At the r2SCAN level, the recoil ejection of Br from the surface of H-terminated Si(111) (initially one H per surface Si) with 7.8 H atoms per nm² replaced by Br (Br knocked outward at 0° to the surface normal, no atom higher, 1 Br-Si bond to the substrate, 1.15 nm² supercell at 0 K) (remark: Bader's method divides the host's own bonds unreliably) shows a mean Bader charge on the bonded Si neighbors before the kick of 0.67 e.